DFT results

A (11-20)-oriented surface of LaY2Ag3F12 (lanthanum yttrium silver fluoride) (space group P3) was studied in DFT (r2SCAN), where its surface formation energy equals 0.60 J m⁻².
Sn3As2Te2S4 (space group R-3m) was studied in r2SCAN+rVV10, where its enthalpy of formation equals -0.25 eV per atom.
Within r2SCAN+rVV10, Au2TeCl6 (space group C2/m) is found to have an enthalpy of formation of -0.47 eV per atom.
Within revTPSS, Ni4GeSi (space group Pmn21) is found to have a ρ_calc of 8.47 g/cm3 and a DOS at EF of 0.51 per eV per atom.
(NH4)2Cd(NH3)2(C2O4)Cl2 (space group P-1) (gap: HSE06) was studied in the Bethe-Salpeter equation (on r2SCAN's bands), where its S1 exciton binding energy (BSE) equals 3.046 eV, its energy of the first bright exciton relative to the lowest singlet exciton equals 2480 meV, its E(first non-dark singlet) − E(S1) equals 2480 meV, its total oscillator strength of the lowest bright exciton equals 0.30 per nm³, its f_osc (first bright exciton, optimal polarization) equals 0.9 per nm³ and its singlet–triplet exchange splitting of the lowest exciton equals 471.8 meV.
Within r2SCAN+rVV10, InGa3As4 (space group P-43m) is found to have an enthalpy of formation of -0.40 eV per atom.
Cd9Te7Se2 (space group Cmc21) was studied in hybrid DFT (HSE06), where its computed E_gap equals 1.52 eV.
Within DFT (r2SCAN), ZnTeO4 (space group P2/c) is found to have a ρ_calc of 6.38 g/cm3, an energy relative to the most stable decomposition products of -19 meV per atom and a cohesive energy per atom of 3.77 eV per atom.